Within PBEsol ΔSCF on r2SCAN+rVV10 geometries, a Hf atom (bonded to 4 F, and to W of the surface) of intact adsorbed HfF4 on bare W(110) (coverage 0.88 per nm²) (remark: not checked against measurements; less sure for a transition metal in a compound) is found to have a ΔE_B(Hf 4f7/2) relative to Hf bound to 4 F in HfF₄(g), with the adsorbate-free work function φ added to the Fermi-referenced E_B of -4.42 eV.
Within dielectric-dependent range-separated hybrid r2SCAN, O₂_S substitutional complex in monolayer 1T-PtS₂ without substrate (remark: such values missed their lab check) is found to have a trap level E_t − E_v (+/0) of 0.15 eV, a trap depth E_c − E_t (+/0) of 3.01 eV, a (+1/0) transition level referenced to vacuum of -7.11 eV, a trap level E_t − E_v (0/−) of 2.94 eV, a trap depth E_c − E_t (0/−) of 0.22 eV and a (0/-1) transition level referenced to vacuum of -4.33 eV.
The reaction O-H* + MoOCl4 → O-MoOCl3* + HCl on (0001)-oriented 4H-SiC whose topmost Si atoms each carry one OH (simulation cell cross-section 0.98 nm²) was studied in rev-vdW-DF2//r2SCAN+rVV10 (remark: r2SCAN+rVV10 missed its lab check on barriers; a higher saddle may lie on the way; an electron probably moves on adsorption; on the hexagonally stacked one of this polytype's two terraces), where its E_TS − E_IS, with the adsorbed state as initial state (IS) equals 1.19 eV.
Within RPBE at r2SCAN's lattice, C on Al's site next to interstitial O in α-Al2O3 (R-3c) (charge +1, C1 symmetry, local vibrational mode: the highest of 4, mainly a stretch of O-C) (remark: its lab check passed, but had no case like this) is found to have a harmonic wavenumber ν̃ of 1101 cm-1.
Within RPBE, a 6-atom Pd cluster on bare Ti-terminated TiN(111) (no chemical reaction with the support) (remark: the same calculation in r2SCAN+rVV10 missed its lab check; a larger cell may hold a lower, longer shape; the slab's magnetism may be an artefact) is found to have an energy of the heaped or upright form less the flat-lying form of 2.34 eV.
Within r²SCAN, an In atom (with a share of the trapped electrons; neighbours O at 2.11, 2.26 and 2.28 Å; nearest metal In at 3.06 Å; 1.67 Å from the defect) at an O vacancy (charge 0; the missing O was bonded to 4 In; nearest metals In at 1.7 Å, In at 2.2 Å, In at 2.3 Å, In at 2.6 Å and Zn at 3.1 Å) in amorphous In-Zn-O with In:Zn = 1:1 (remark: not checked against measurements; a learned potential made the glass; includes a lasting rearrangement of the glass; with the core hole its sign may differ) is found to have an initial-state ΔBE(In 1s) vs. the In mean in the defect-free film of 0.64 eV and an initial-state In 1s core-level binding energy shift relative to the same atom in the defect-free structure of -0.02 eV.
Within HSE, an interstitial O₂ molecule in a-InGaZnO of composition In:Ga:Zn = 4:1:1 (referenced to O₂ gas with the Fermi level at the bottom of the conduction band, in the configuration beside a void that for defect charge 0 is triplet O₂, one oxygen atom bonded to no metal and the other to indium at 2.48 Å) (remark: a learned potential made the glass; not checked against measurements, and a related check on crystals missed; without dispersion; one site in one model) is found to have a charged-state formation energy (q = 0) of 1.56 eV.
the wet chemical oxidation of the In-Sb bond in InSb (cluster model InCl₂(H₂O)-SbH₂) by aqueous H₂O₂ (stepwise oxidative pathway, 1 M etchant, 3 added explicit waters) was studied in ωB97M-V/SMD//B3LYP-D4 (remark: this method missed its lab check; includes the metal's uptake of water; the metal may hold too few waters), where its electronic energy of the reactant complex relative to the isolated reactants equals -50.1 kJ/mol, its electronic energy of the first intermediate relative to the separated reactants (with the bond whole and no new group other than water on the metal after the oxidant has split) equals -274.0 kJ/mol, its ΔE_elec of transition state TS2 (2-fold H transfer) vs. separated reactants equals -257.9 kJ/mol, its electronic energy of the second intermediate relative to the separated reactants (with the bond whole and no new group other than water on the metal after the oxidant has split) equals -310.5 kJ/mol and its electronic energy ΔE of the product complex referenced to the free reactants equals -348.0 kJ/mol.